Simulation summary

Calculations on the initial uptake of Mo(CO)6 after the inhibitor pivalic acid (100 Pa; a layer with a one-molecule gap in each cell wherever it stays) on bare Mo(110) versus amorphous SiO2 with 4.1 OH per nm² (precursor at 10 Pa) with transition-state theory on rev-vdW-DF2//r2SCAN+rVV10 (no better than guessing on published processes) (remark: this method missed its lab check on sticking probabilities; first steps on ideal surfaces, not a film's selectivity; one patch of a glass that a learned potential made; the slab has a lower form; this approach missed its lab check on selectivity; uptake on Mo(110) is rough; uptake on SiO2 may be too high) yield a log10 of the ratio of the uptake rate on Mo(110) to that on SiO$_{2}$ at 150 °C of 14.0.